PBEsol gives CeY3S6 (010) (No. 11) (t_film = 3.9 Å) a CBM depth below vacuum of 3.86 eV. HISS predicts that the (100) surface of Zn2SiF8 (C2/m) (8.7 Å film) has a CBM depth below vacuum of 3.10 eV. r2SCAN+D3(BJ) predicts that a 2D slab of SbAsTe3 (No. 62) (1-layer) has a CBM depth below vacuum of 4.06 eV. HSE06 predicts that Na2ThAs2 (10-11) (No. 164) (t_film = 10.3 Å) has a CBM depth below vacuum of 4.23 eV. PBEsol gives Rb5H3Cl2 (100) (No. 12) (t_film = 18.7 Å) a CBM depth below vacuum of 0.67 eV. r2SCAN gives AlB2N2P (100) (No. 119) (t_film = 7.4 Å) a CBM depth below vacuum of 4.14 eV. optPBE-vdW predicts that K2NaScF6 (100) (No. 87) (t_film = 11.9 Å) has a CBM depth below vacuum of 2.28 eV. r2SCAN gives MnGe4Se5 (100) (No. 79) (t_film = 8.7 Å) a CBM depth below vacuum of 3.46 eV.